When (Mg + F)-doped rutile TiO$_{2}$ (8-f.u. cell, 1 Ti replaced with Mg, 2 O replaced with F) (lowest arrangement found, stress-free, space group C2/m) is calculated with r2SCAN+rVV10 (remark: not checked against measurements), the O weight at the valence band maximum (VBM) is 0.94, the CBM Ti fraction is 0.93 and the CBM O fraction is 0.06. When Al-doped rutile TiO$_{2}$ with 1 Al replacing Ti and 1 interstitial Li per 8 formula units (lowest arrangement found, stress-free, space group P1) is calculated with r2SCAN+rVV10 (remark: not checked against measurements), the O weight at the valence band maximum (VBM) is 0.97, the CBM Ti fraction is 0.92 and the CBM O fraction is 0.08. We ran r2SCAN+rVV10 on rutile TiO2 with 1 Sc for Ti and 1 Ta for Ti in 16 formula units (lowest arrangement found, stress-free, space group Fmm2) (remark: not checked against measurements; its symmetry isn't settled) and found that its O weight at the valence band maximum (VBM) is 0.97 and its CBM Ti fraction is 0.96. When vacancy-containing BaTiO$_{3}$ perovskite (1 Ba-site and 1 O-site vacancy in 8 formula units) (lowest arrangement found, stress-free, space group Cm) is calculated with r2SCAN+rVV10 (remark: not checked against measurements), the O weight at the valence band maximum (VBM) is 0.99, the CBM Ti fraction is 0.91 and the CBM O fraction is 0.07. We ran r2SCAN+rVV10 on gallium- and chlorine-doped TiO$_{2}$ anatase (1 Ga in place of titanium and 1 Cl in place of oxygen in 16 formula units) (lowest arrangement found, stress-free, space group P1) (remark: not checked against measurements) and found that its O weight at the valence band maximum (VBM) is 0.96 and its CBM Ti fraction is 0.97. When a (001) superlattice of anatase TiO2 and SnO2 (3 and 1 cation planes in turn, stress-free, space group P-4m2) is calculated with r2SCAN+rVV10 (remark: not checked against measurements), the O weight at the valence band maximum (VBM) is 0.97 and the CBM Ti fraction is 0.98. When SrTiO$_{3}$ (perovskite, 8 f.u.) with Al-for-Ti substitution (×1) and interstitial H (×1) (lowest arrangement found, stress-free, space group P1) is calculated with r2SCAN+rVV10 (remark: not checked against measurements), the O weight at the valence band maximum (VBM) is 0.97 and the CBM Ti fraction is 0.95. When perovskite SrSnO3 ((111) film at 0% biaxial strain, space group Pnma) is calculated with r2SCAN+rVV10 (remark: not checked against measurements), the O weight at the valence band maximum (VBM) is 0.95, the CBM O fraction is 0.49 and the CBM Sn fraction is 0.46. When a superlattice of alternating (001) layers of anatase TiO$_{2}$ and SiO$_{2}$ (2 and 2 cation planes in turn, stress-free, space group P21/m) is calculated with r2SCAN+rVV10 (remark: not checked against measurements), the O weight at the valence band maximum (VBM) is 0.94, the Ti weight at the valence band maximum (VBM) is 0.06 and the CBM Ti fraction is 0.98. When the rutile phase of TiO$_{2}$ ((110) film strained 25% of the way to the lattice of MoO2, space group Imma) is calculated with r2SCAN+rVV10 (remark: not checked against measurements), the O weight at the valence band maximum (VBM) is 0.95, the Ti weight at the valence band maximum (VBM) is 0.05 and the CBM Ti fraction is 0.96. When perovskite BaTiO3 ((001) film at -3% biaxial strain, space group P4mm) is calculated with r2SCAN+rVV10 (remark: not checked against measurements), the O weight at the valence band maximum (VBM) is 0.99 and the CBM Ti fraction is 0.97. We ran r2SCAN+rVV10 on perovskite-phase BaTiO$_{3}$ with 1 nitrogen and 1 fluorine co-substituted for oxygen in every 8 formula units (lowest arrangement found, stress-free, space group Cm) (remark: not checked against measurements) and found that its O weight at the valence band maximum (VBM) is 0.61, its N weight at the valence band maximum (VBM) is 0.30, its Ti weight at the valence band maximum (VBM) is 0.05, its CBM Ti fraction is 0.93 and its CBM O fraction is 0.05.